Relaxed structures from a DFT study of interstitial Li at the P core of the Lomer edge dislocation in InP (F-43m)

They can include metastable forms and reference structures, such as a clean host or a free molecule. Learned potentials proposed many of the starting structures, and made any amorphous part.

The defect in the dipole's cell (In280LiP280, charge +1), relaxed in r2SCAN:
561
Lattice="20.6708 -20.9767 -2.0937 20.6722 20.9767 2.0832 0 0 16.707" pbc="T T T"
In 20.711 -18.746 0.003
P 22.867 -17.256 -0.004
P 18.731 -17.204 -0.005
In 21.262 -12.771 -0.005
In 25.395 -12.803 -0.006
In 17.207 -12.641 -0.004
In 13.13 -12.442 -0.003
P 23.347 -11.262 -0.006
P 27.554 -11.349 -0.007
P 19.283 -11.201 -0.004
P 11.02 -11.093 -0.003
P 15.231 -11.095 -0.004
In 8.952 -6.916 -0.002
In 13.093 -6.915 -0.003
In 17.189 -6.831 -0.004
In 21.201 -6.741 -0.005
In 25.355 -6.738 -0.007
In 29.577 -6.657 -0.007
In 33.784 -6.664 -0.008
P 11.021 -5.534 -0.003
P 6.933 -5.431 -0.002
P 15.112 -5.433 -0.004
P 19.127 -5.228 -0.005
P 23.238 -5.226 -0.006
P 27.416 -5.176 -0.007
P 35.999 -5.153 -0.009
P 31.694 -5.056 -0.008
In 9.657 -1.224 -0.003
In 12.395 -1.226 -0.003
In 1.586 -0.759 0
In 5.735 -0.846 0
In 16.321 -0.848 -0.006
In 20.476 -0.768 -0.005
In 24.684 -0.735 -0.006
In 38.721 -0.653 -0.01
In 28.962 -0.643 -0.007
In 34.413 -0.636 -0.009
P 20.239 -20.21 2.08
In 23.126 -15.781 2.086
In 19.003 -15.736 2.086
P 25.282 -14.312 2.083
P 21.112 -14.249 2.083
P 17.117 -14.078 2.085
In 19.296 -9.753 2.084
In 23.362 -9.76 2.083
In 27.544 -9.8 2.082
In 11.022 -9.688 2.086
In 15.217 -9.69 2.085
P 8.921 -8.322 2.086
P 13.121 -8.321 2.085
P 17.272 -8.253 2.084
P 25.451 -8.257 2.082
P 21.314 -8.219 2.083
P 29.62 -8.207 2.082
In 11.024 -4.126 2.085
In 7.071 -4.017 2.088
In 14.981 -4.016 2.085
In 18.898 -3.765 2.084
In 23.013 -3.74 2.082
In 27.253 -3.664 2.082
In 36.038 -3.66 2.145
In 31.663 -3.511 2.086
P 9.074 -2.574 2.085
P 12.973 -2.576 2.086
P 5.262 -2.277 2.089
P 16.79 -2.28 2.083
P 20.882 -2.221 2.083
P 25.044 -2.207 2.082
P 38.331 -2.216 2.065
P 29.354 -2.113 2.082
P 33.988 -2.094 2.085
In 8.508 2.008 2.087
In 13.542 2.004 2.084
In 4.219 2.184 2.09
In 17.834 2.178 2.083
In 22.013 2.211 2.083
In 26.103 2.251 2.082
In 37.284 2.269 2.085
In 29.915 2.762 2.081
In 33.466 2.768 2.081
P 11.023 3.207 2.086
P 6.462 3.611 2.088
P 15.587 3.61 2.084
P 19.856 3.715 2.083
P 23.986 3.765 2.083
P 27.808 4.073 2.081
P 35.573 4.079 2.081
P 31.689 4.478 2.08
In 8.941 8.007 2.086
In 13.097 8.002 2.085
In 17.32 8.165 2.084
In 21.457 8.196 2.083
In 25.509 8.331 2.082
In 29.583 8.533 2.081
P 11.023 9.605 2.086
P 15.16 9.623 2.085
P 19.369 9.708 2.083
P 23.43 9.775 2.082
P 27.481 9.881 2.082
In 25.533 14.144 2.082
In 17.364 14.166 2.084
In 21.55 14.216 2.083
P 19.49 15.755 2.084
P 23.593 15.756 2.082
Li 17.524 17.276 2.085
In 20.705 -18.759 4.175
P 22.862 -17.261 4.171
P 18.729 -17.209 4.171
In 21.262 -12.772 4.172
In 25.395 -12.804 4.171
In 17.207 -12.642 4.174
In 13.131 -12.443 4.175
P 23.347 -11.262 4.171
P 27.554 -11.349 4.17
P 19.283 -11.201 4.172
P 11.021 -11.093 4.174
P 15.231 -11.096 4.173
In 8.953 -6.916 4.175
In 13.094 -6.915 4.173
In 17.188 -6.831 4.173
In 21.2 -6.741 4.171
In 25.353 -6.737 4.171
In 29.572 -6.655 4.171
In 33.783 -6.66 4.178
P 11.022 -5.533 4.174
P 6.934 -5.433 4.176
P 15.112 -5.433 4.173
P 19.126 -5.228 4.172
P 23.237 -5.225 4.171
P 27.412 -5.175 4.17
P 35.961 -5.191 4.194
P 31.685 -5.061 4.172
In 9.657 -1.224 4.174
In 12.395 -1.226 4.174
In 1.585 -0.758 4.188
In 5.734 -0.846 4.179
In 16.321 -0.849 4.171
In 20.476 -0.768 4.172
In 24.684 -0.735 4.171
In 38.711 -0.72 4.185
In 28.963 -0.643 4.172
In 34.41 -0.633 4.181
P 7.939 0.618 4.176
P 14.111 0.617 4.173
P 3.762 0.739 4.179
P 18.292 0.735 4.171
P 22.485 0.767 4.171
P 26.699 0.828 4.171
P 36.692 0.825 4.161
P 30.575 1.379 4.17
P 32.807 1.387 4.17
In 11.021 4.801 4.174
In 6.654 5.104 4.176
In 15.391 5.099 4.172
In 19.593 5.188 4.172
In 23.714 5.231 4.171
In 27.696 5.51 4.169
In 35.689 5.515 4.171
In 31.691 5.833 4.169
P 8.921 6.443 4.175
P 13.124 6.441 4.174
P 17.435 6.662 4.173
P 21.605 6.724 4.172
P 25.596 6.897 4.17
P 29.586 7.14 4.169
P 33.797 7.14 4.169
In 11.016 11.166 4.173
In 15.159 11.163 4.175
In 19.36 11.201 4.174
In 23.423 11.22 4.17
In 27.499 11.285 4.17
P 17.264 12.704 4.189
P 25.442 12.725 4.17
P 13.097 12.772 4.176
P 21.398 12.758 4.175
In 19.754 17.245 4.223
In 23.836 17.211 4.177
P 21.857 18.767 4.176
P 20.234 -20.21 6.26
In 23.123 -15.784 6.26
In 19.003 -15.74 6.26
P 21.111 -14.251 6.26
P 25.28 -14.314 6.259
P 17.118 -14.08 6.261
In 19.295 -9.753 6.261
In 23.361 -9.76 6.259
In 27.544 -9.8 6.259
In 11.022 -9.688 6.262
In 15.218 -9.69 6.261
P 8.922 -8.322 6.263
P 13.121 -8.321 6.262
P 17.272 -8.253 6.261
P 25.45 -8.257 6.259
P 21.314 -8.219 6.26
P 29.619 -8.208 6.259
In 11.023 -4.126 6.262
In 7.069 -4.016 6.264
In 14.981 -4.016 6.261
In 18.898 -3.765 6.26
In 23.014 -3.74 6.259
In 27.257 -3.662 6.259
In 36.118 -3.654 6.268
In 31.681 -3.508 6.26
P 9.073 -2.574 6.262
P 12.973 -2.576 6.263
P 5.259 -2.278 6.266
P 16.79 -2.28 6.26
P 20.882 -2.221 6.26
P 25.045 -2.207 6.259
P 38.344 -2.211 6.255
P 29.36 -2.114 6.258
P 34.018 -2.113 6.259
In 8.508 2.008 6.264
In 13.542 2.005 6.261
In 4.218 2.185 6.268
In 17.834 2.178 6.259
In 22.012 2.211 6.26
In 26.103 2.252 6.259
In 37.286 2.254 6.256
In 29.915 2.764 6.258
In 33.466 2.768 6.26
P 11.023 3.207 6.263
P 6.462 3.612 6.265
P 15.587 3.61 6.261
P 19.856 3.715 6.26
P 23.986 3.766 6.26
P 27.807 4.074 6.258
P 35.578 4.071 6.255
P 31.69 4.478 6.258
In 8.942 8.008 6.263
In 13.097 8.004 6.263
In 17.32 8.167 6.261
In 21.457 8.197 6.261
In 25.508 8.331 6.258
In 29.583 8.533 6.257
P 11.023 9.607 6.262
P 15.16 9.624 6.265
P 19.37 9.709 6.264
P 23.431 9.775 6.258
P 27.482 9.881 6.258
In 25.533 14.143 6.26
In 17.361 14.238 6.267
In 21.528 14.232 6.267
P 19.484 15.745 6.276
P 23.594 15.75 6.262
In 20.705 -18.759 8.345
P 22.862 -17.261 8.348
P 18.729 -17.209 8.349
In 21.261 -12.772 8.347
In 25.394 -12.804 8.347
In 17.207 -12.642 8.348
In 13.131 -12.444 8.349
P 23.347 -11.263 8.347
P 27.553 -11.35 8.346
P 19.283 -11.201 8.349
P 15.231 -11.096 8.349
In 17.189 -6.831 8.349
In 21.2 -6.741 8.348
In 25.354 -6.737 8.347
In 29.576 -6.654 8.346
In 33.796 -6.651 8.345
P 15.112 -5.433 8.35
P 19.126 -5.228 8.349
P 23.237 -5.225 8.348
P 27.413 -5.175 8.346
P 35.97 -5.177 8.345
P 31.689 -5.06 8.345
In 9.656 -1.224 8.35
In 16.321 -0.848 8.348
In 20.476 -0.768 8.348
In 24.684 -0.735 8.347
In 38.705 -0.728 8.344
In 28.963 -0.644 8.346
In 34.415 -0.639 8.345
P 14.111 0.617 8.349
P 18.292 0.735 8.348
P 22.485 0.767 8.348
P 26.699 0.828 8.347
P 36.689 0.828 8.344
P 30.574 1.379 8.346
P 32.807 1.382 8.345
In 15.391 5.1 8.349
In 19.593 5.189 8.348
In 23.714 5.232 8.348
In 27.695 5.51 8.346
In 35.692 5.508 8.345
In 31.691 5.834 8.345
P 17.435 6.663 8.35
P 21.605 6.724 8.349
P 25.596 6.897 8.346
P 29.585 7.14 8.346
P 33.8 7.136 8.345
In 23.424 11.219 8.348
In 27.5 11.284 8.347
P 25.444 12.723 8.348
P 11.021 -11.094 8.35
In 8.953 -6.916 8.351
In 13.094 -6.915 8.35
P 11.022 -5.534 8.351
P 6.934 -5.433 8.352
In 12.394 -1.225 8.351
In 1.578 -0.761 8.353
In 5.732 -0.845 8.354
P 7.938 0.618 8.352
P 3.759 0.737 8.354
In 11.021 4.801 8.351
In 6.654 5.104 8.352
P 8.921 6.443 8.351
P 13.124 6.441 8.351
In 11.015 11.164 8.353
In 15.165 11.175 8.351
In 19.355 11.213 8.35
P 17.264 12.719 8.351
P 13.089 12.766 8.355
P 21.403 12.754 8.35
In 19.712 17.242 8.36
In 23.828 17.213 8.35
P 21.842 18.757 8.35
P 20.239 -20.21 10.44
In 23.126 -15.781 10.434
In 19.003 -15.736 10.434
P 25.282 -14.312 10.435
P 21.112 -14.249 10.436
P 17.117 -14.078 10.437
In 19.295 -9.753 10.437
In 23.361 -9.76 10.435
In 27.544 -9.8 10.434
In 11.023 -9.689 10.439
In 15.218 -9.691 10.438
P 8.922 -8.322 10.439
P 13.122 -8.321 10.438
P 17.272 -8.253 10.438
P 25.45 -8.257 10.435
P 21.314 -8.219 10.436
P 29.619 -8.208 10.433
In 11.023 -4.126 10.439
In 7.069 -4.016 10.44
In 14.981 -4.016 10.438
In 18.898 -3.765 10.437
In 23.014 -3.74 10.436
In 27.257 -3.663 10.434
In 36.118 -3.654 10.421
In 31.681 -3.508 10.431
P 9.073 -2.574 10.438
P 12.973 -2.576 10.439
P 5.259 -2.278 10.442
P 16.79 -2.28 10.436
P 20.882 -2.221 10.437
P 25.045 -2.207 10.435
P 38.344 -2.211 10.433
P 29.36 -2.114 10.434
P 34.018 -2.113 10.431
In 8.508 2.008 10.44
In 13.542 2.005 10.438
In 4.218 2.185 10.44
In 17.833 2.179 10.436
In 22.012 2.212 10.436
In 26.103 2.252 10.435
In 37.286 2.254 10.431
In 29.915 2.764 10.433
In 33.466 2.768 10.431
P 11.023 3.207 10.439
P 6.462 3.612 10.441
P 15.586 3.61 10.437
P 19.856 3.715 10.437
P 23.986 3.766 10.436
P 27.807 4.074 10.435
P 35.578 4.071 10.435
P 31.689 4.479 10.433
In 8.941 8.007 10.44
In 13.098 8.006 10.439
In 17.32 8.169 10.437
In 21.455 8.2 10.436
In 25.509 8.33 10.435
In 29.584 8.533 10.435
P 11.02 9.603 10.439
P 15.161 9.627 10.438
P 19.368 9.712 10.437
P 23.432 9.773 10.436
P 27.482 9.88 10.435
In 25.532 14.144 10.435
In 17.36 14.24 10.438
In 21.522 14.234 10.437
P 19.481 15.748 10.437
P 23.593 15.749 10.436
In 20.711 -18.746 12.517
P 22.867 -17.256 12.524
P 18.731 -17.204 12.525
In 21.262 -12.771 12.524
In 25.395 -12.803 12.524
In 17.207 -12.641 12.526
In 13.13 -12.443 12.527
P 23.347 -11.262 12.524
P 27.554 -11.349 12.523
P 19.283 -11.201 12.526
P 11.02 -11.093 12.528
P 15.231 -11.095 12.526
In 8.954 -6.916 12.527
In 13.094 -6.915 12.527
In 17.188 -6.831 12.526
In 21.199 -6.741 12.525
In 25.353 -6.737 12.523
In 29.572 -6.655 12.52
In 33.783 -6.66 12.512
P 11.022 -5.534 12.527
P 6.934 -5.433 12.528
P 15.112 -5.433 12.526
P 19.126 -5.228 12.526
P 23.236 -5.226 12.524
P 27.412 -5.176 12.523
P 35.961 -5.191 12.495
P 31.685 -5.061 12.519
In 9.657 -1.224 12.526
In 12.395 -1.226 12.528
In 1.585 -0.758 12.518
In 5.734 -0.846 12.528
In 16.321 -0.848 12.524
In 20.476 -0.768 12.525
In 24.684 -0.735 12.523
In 38.711 -0.72 12.503
In 28.962 -0.643 12.52
In 34.41 -0.632 12.509
P 7.939 0.618 12.528
P 14.111 0.617 12.526
P 3.762 0.739 12.529
P 18.292 0.735 12.524
P 22.485 0.767 12.524
P 26.699 0.829 12.524
P 36.692 0.825 12.526
P 30.574 1.379 12.522
P 32.807 1.387 12.521
In 11.021 4.801 12.527
In 6.654 5.104 12.529
In 15.391 5.1 12.525
In 19.593 5.189 12.525
In 23.714 5.232 12.524
In 27.695 5.51 12.523
In 35.689 5.515 12.519
In 31.691 5.833 12.522
P 8.921 6.443 12.529
P 13.124 6.441 12.526
P 17.435 6.663 12.525
P 21.605 6.724 12.524
P 25.596 6.897 12.524
P 29.586 7.14 12.523
P 33.797 7.14 12.521
In 11.015 11.164 12.526
In 15.165 11.175 12.525
In 19.354 11.213 12.524
In 23.424 11.219 12.523
In 27.5 11.284 12.523
P 17.264 12.719 12.525
P 25.444 12.723 12.523
P 13.089 12.766 12.522
P 21.403 12.754 12.522
In 19.712 17.242 12.515
In 23.828 17.213 12.521
P 21.842 18.757 12.522
In 36.037 -3.661 14.544
P 20.255 -20.193 14.613
In 23.126 -15.78 14.613
In 19.004 -15.735 14.614
P 25.282 -14.312 14.613
P 21.113 -14.248 14.613
P 17.118 -14.077 14.615
In 19.296 -9.753 14.614
In 23.362 -9.76 14.613
In 27.544 -9.8 14.612
In 11.022 -9.688 14.616
In 15.218 -9.69 14.615
P 8.921 -8.321 14.616
P 13.121 -8.321 14.615
P 17.272 -8.253 14.614
P 25.452 -8.257 14.612
P 21.314 -8.219 14.613
P 29.62 -8.207 14.61
In 11.024 -4.126 14.615
In 7.071 -4.017 14.616
In 14.981 -4.016 14.615
In 18.898 -3.765 14.614
In 23.013 -3.74 14.613
In 27.253 -3.664 14.611
In 31.662 -3.511 14.605
P 9.074 -2.574 14.615
P 12.973 -2.576 14.616
P 5.262 -2.277 14.618
P 16.79 -2.28 14.613
P 20.882 -2.221 14.614
P 25.044 -2.207 14.612
P 38.331 -2.217 14.623
P 29.354 -2.113 14.611
P 33.988 -2.094 14.604
In 8.509 2.008 14.617
In 13.542 2.005 14.614
In 4.219 2.184 14.617
In 17.834 2.178 14.613
In 22.012 2.211 14.613
In 26.103 2.252 14.612
In 37.284 2.268 14.603
In 29.915 2.763 14.611
In 33.466 2.768 14.609
P 11.023 3.207 14.616
P 6.462 3.611 14.618
P 15.587 3.61 14.614
P 19.856 3.715 14.613
P 23.986 3.766 14.613
P 27.808 4.073 14.612
P 35.573 4.079 14.609
P 31.689 4.478 14.611
In 8.942 8.008 14.617
In 13.097 8.004 14.614
In 17.32 8.167 14.613
In 21.457 8.197 14.612
In 25.508 8.331 14.613
In 29.583 8.533 14.611
P 11.023 9.607 14.617
P 15.16 9.624 14.611
P 19.37 9.709 14.61
P 23.431 9.775 14.613
P 27.482 9.881 14.612
In 25.533 14.143 14.61
In 17.36 14.238 14.609
In 21.527 14.232 14.606
P 19.483 15.745 14.599
P 23.594 15.75 14.61
P 7.939 0.618 16.705
P 14.111 0.617 16.703
P 3.762 0.738 16.707
P 18.292 0.735 16.701
P 22.485 0.767 16.701
P 26.699 0.828 16.701
P 36.679 0.847 16.698
P 30.576 1.378 16.699
P 32.809 1.385 16.699
In 11.021 4.801 16.704
In 6.654 5.104 16.706
In 15.391 5.099 16.702
In 19.593 5.188 16.702
In 23.715 5.231 16.701
In 27.696 5.509 16.7
In 35.69 5.515 16.698
In 31.691 5.834 16.699
P 8.921 6.443 16.705
P 13.124 6.441 16.703
P 17.435 6.662 16.702
P 21.605 6.724 16.701
P 25.596 6.897 16.701
P 29.586 7.14 16.7
P 33.797 7.14 16.699
In 11.016 11.166 16.706
In 15.159 11.163 16.701
In 19.359 11.201 16.7
In 23.423 11.22 16.701
In 27.499 11.285 16.7
P 17.263 12.704 16.687
P 25.442 12.725 16.7
P 13.097 12.772 16.701
P 21.398 12.759 16.698
In 19.755 17.245 16.652
In 23.836 17.211 16.695
P 21.857 18.767 16.697
